{"formula": "rubidium bismuth bromide RbBi2Br7", "sg": "No. 2", "case": "(110) facet, 12.7 Å thin film", "xc": "HSE06", "VBM depth below vacuum [eV]": 6.2}
{"formula": "Sc2SiSe", "sg": "No. 166", "case": "(11-20) facet, 3.8 Å thin film", "xc": "r²SCAN", "EA [eV]": 3.9}
{"formula": "Fe4Ir4Mn4AlGa3", "sg": "P-43m", "xc": "HSE06", "remark": "doubtful", "formation energy from the elements [eV/atom]": -0.4}
{"formula": "LuScB2O6", "sg": "No. 148", "case": "neutral missing O atom (v_O), supercell size: 40 atoms", "xc": "r²SCAN", "average nearest-neighbor outward relaxation at the defect site [Å]": -0.170, "maximum change in position of a host atom [Å]": 0.172}
{"formula": "ordered GeMgS1.5Te0.5", "sg": "No. 8", "xc": "PET-MAD-S 1.6 (machine-learned potential)", "formation energy from the elements [eV/atom]": -0.8}
{"formula": "CoPt3Ni2", "sg": "Cmmm", "case": "(010) surface, 11.4 Å film", "xc": "PBEsol", "calculated VBM–CBM gap [eV]": 0.0}
{"formula": "titanium vanadium oxide TiV3O6", "sg": "No. 160", "case": "neutral C interstitial (C_i), relative to the pure elements, supercell of 30 atoms", "xc": "PBEsol", "remark": "doubtful", "E_f [eV]": 5.0}
{"formula": "strontium plutonium oxide SrPuO4", "sg": "No. 166", "case": "(11-20) facet, 7.8 Å thin film", "xc": "MS-B86bl", "largest atomic spin magnetic moment [μB]": 2.859}
{"formula": "La2Ir4GeAs3", "sg": "P-4m2", "case": "neutral As interstitial, 30-atom cell, from the pure elements", "xc": "PET-OMat-S (machine-learned potential)", "E_f [eV]": 3.2}
{"formula": "intermetallic HfTa5Mo4", "sg": "No. 123", "case": "(110) facet, 9.1 Å thin film", "xc": "r²SCAN", "average nearest-neighbor distance [Å]": 2.702, "film thickness t from the outermost nuclear positions [Å]": 6.811, "closest atom–atom distance [Å]": 2.589}
{"formula": "intermetallic AuAg8", "case": "(110) film, slab thickness ca. 12 Å, Miller indices {100} in the underlying cubic lattice, Cu substitution at the outermost Ag positions", "xc": "r²SCAN", "electronic DOS in a window of about ±0.2 eV centered on the Fermi energy [states/eV per atom]": 0.298}
{"formula": "VSiTe", "sg": "No. 129", "case": "sheet, 1-layer slab", "xc": "r²SCAN", "work function [eV]": 4.5}
{"formula": "CaFe2SiP", "sg": "No. 107", "case": "neutral Si on the Fe site (Si_Fe), supercell size: 25 atoms", "xc": "PBEsol", "electronic DOS in a window of about ±0.4 eV centered on the Fermi energy [states/eV per atom]": 0.736}
{"formula": "BaCu8P4", "sg": "P-1", "case": "(100) surface, 5.0 Å film", "xc": "LDA", "electronic DOS in a window of about ±0.2 eV centered on the Fermi energy [states/eV per atom]": 0.559}
{"formula": "titanium cobalt germanide TiCoGe", "sg": "No. 62", "case": "Si substituting for Ge (Si_Ge), sublattice concentration 1/8", "xc": "PBEsol", "electronic DOS in a window of about ±0.4 eV centered on the Fermi energy [states/eV per atom]": 0.768}
{"formula": "intermetallic TiIrCoAl", "sg": "No. 216", "case": "Mn substituting for Ir (Mn_Ir), sublattice concentration 1/8", "xc": "r2SCAN+rVV10", "remark": "doubtful", "electronic DOS in a window of about ±0.4 eV centered on the Fermi energy [states/eV per atom]": 0.285, "DOS spin polarization near EF [%]": 88.55, "net magnetic moment of the simulation cell (spin only) [μB]": 6, "largest atomic spin magnetic moment [μB]": 1.240}
{"formula": "indium aluminum antimonide In2AlSb3", "sg": "No. 59", "case": "(100) facet, 10.0 Å thin film", "xc": "LDA", "electronic DOS in a window of about ±0.2 eV centered on the Fermi energy [states/eV per atom]": 0.365}
{"formula": "intermetallic TiRh6Al5", "sg": "No. 65", "case": "(010) facet, 19.0 Å thin film", "xc": "HSE06", "calculated VBM–CBM gap [eV]": 0.0}
{"formula": "tungsten manganese silicide WMn2Si", "sg": "No. 123", "case": "Al substituting for Si (Al_Si), sublattice concentration 1/8", "xc": "PBEsol", "calculated highest occupied to lowest unoccupied eigenvalue gap [eV]": 0.000}
{"formula": "intermetallic Pd2Au4In3", "sg": "No. 15", "xc": "MS-B86bl", "electronic DOS in a window of about ±0.4 eV centered on the Fermi energy [states/eV per atom]": 0.297}
{"formula": "intermetallic Ta2NbW9", "sg": "No. 71", "xc": "optB88-vdW", "calculated VBM–CBM gap [eV]": 0.0}
{"formula": "intermetallic SrY4Rh5", "sg": "No. 123", "case": "(110) facet, 9.6 Å thin film", "xc": "HSE06", "work function [eV]": 3.3}
{"formula": "beryllium mercury telluride BeHg2Te3", "sg": "No. 156", "xc": "PBEsol", "bulk modulus [GPa]": 45}
{"formula": "PbClI", "sg": "No. 156", "case": "sheet, N = 3 layers", "xc": "rev-vdW-DF2", "energy of cleavage [J/m^2]": 0.2}